amorphous indium-gallium oxide (2:1 In:Ga), O atom (bonded to 2 In and 1 Ga at 1.86 to 2.14 Å) (the lower in coupling of 2 such), sample 2, generated by quenching, no defect introduced by DFT-r2SCAN (remark: such values missed their lab check; a learned potential made the glass) → quadrupole coupling C_Q of ¹⁷O 3.03 MHz, field-gradient asymmetry η 0.53
an antiparallel bilayer of MgCl2 on H-MoTe2 in AbA CbA stacking, sites lettered from the bottom, anions in capitals, strained to a common lattice by optB86b-vdW (remark: not checked against measurements; sensitive to the choice of valence shells) → energy relative to AbA BaC stacking 6.17 meV per unit cell, interlayer spacing between the facing atomic planes 3.449 Å
the reaction CH3NCH* → CH2NCH* + H* on Si-terminated NiSi2(111) by rev-vdW-DF2 → C-H distance in the transition state (breaking bond) 1.72 Å, magnitude of the transition state's imaginary frequency (rigid slab) 639 cm-1, net Bader charge on the adsorbate in the transition state -1.63 e, zero-point correction to the forward barrier -0.15 eV
Cu2O(100) slab with 5.6 bridge-bonded OH per nm² (native Cu oxide model), reaction O-H* + RuO4 → O* and (RuO4·H)*, A = 1.43 nm², P = 10 Pa by transition-state theory on optB88-vdW//r²SCAN+rVV10 (remark: r2SCAN+rVV10 missed its lab check on sticking probabilities; an electron probably moves on adsorption; its electronic state is in doubt) → log10 of the rate constant of the reaction from the adsorbed state in s⁻¹ (250 °C) 6.2